Calculated properties

r²SCAN run on A15 Nb3Pt (space group Pm-3n), neutral Nb vacancy, Nb-rich finished: energy of formation = 2.31 eV
HSE06 run on Li2Te2O5 (space group P21/c) finished: theoretical monolayer band gap = 5.02 eV
r2SCAN+rVV10 with HSE06 band edges run on luzonite-type InGa3As4, V_{As} center finished: E(1+/0) - E_VBM = 0.54 eV, E_CBM - E(1+/0) = 0.45 eV, E(0/1-) - E_VBM = 0.71 eV, E_CBM - E(0/1-) = 0.28 eV, E(1-/2-) - E_VBM = 0.96 eV, E_CBM - E(1-/2-) = 0.04 eV
r²SCAN run on Ti3GeN (130) (space group Cmcm, No. 63), outermost layer Ge, subsurface 3 Ti finished: average surface stress (f_xx + f_yy)/2 (positive in tension) = 2.5 N/m